Pd14AuTe [Amm2] | r²SCAN | magnetisation: 0.11 T | spin polarisation at Fermi level: -31 %
Pd$_4$CaAs$_2$ [Cmmm] | r²SCAN | unscreened plasma energy of free electrons: 4.19 eV | least unscreened plasma energy over polarisations: 4.01 eV | lowest plasmon: 13.10 eV | plasmonic quality −ε1/ε2 at 633 nm: 0.19 | sunlight absorbed by an opaque piece: 41 % | daylight through a 10 nm film: 34 %
Rh$_2$Ni [Immm] | HSE06 | theoretical band gap: 0.00 eV
Os$_2$Mg$_4$NaH$_{13}$ [P6$_3$/mmc] | r²SCAN | nearest neighbours (Os–H): 1.68 Å | nearest neighbours (Mg–H): 2.04 Å | nearest neighbours (Na–H): 2.35 Å
Ca$_2$FeB$_2$O$_6$ [P-1] | HSE06 | sizes of the largest moments within atomic spheres (Fe): 3.45 μB
InAuMg$_2$Ba [I4mm] | r²SCAN | width of hyperbolic range: 0.00 eV | mean interband ε2 from 800 to 2500 nm: 29
Pu$_2$BaK$_3$O$_9$ [Cm] | r²SCAN | theoretical band gap: 0.63 eV
MoCr$_3$Rb$_2$F$_{12}$ [C2/m] | r2SCAN+U | quadrupole coupling size (Mo): 4.43 MHz | highest NQR line (Mo): 1.23 MHz
CuN$_2$O$_6$ [P-1] | r2SCAN+U+rVV10 | mean Bader charge (Cu): 1.34 e | mean Bader charge (N): 0.92 e | mean Bader charge (O): -0.53 e
Co$_6$Y$_{12}$Te [Im-3] | r²SCAN | mean Bader charge (Co): -1.91 e | mean Bader charge (Te): -1.72 e
Bi$_4$ZnBa$_4$ [P4$_2$/nmc] | r2SCAN+rVV10 | mean Bader charge (Ba): 1.27 e | mean Bader charge (Zn): 0.03 e | mean Bader charge (Bi): -1.28 e
InZr$_3$Hf$_4$ [Immm] | r²SCAN | energy of formation: -0.10 eV per atom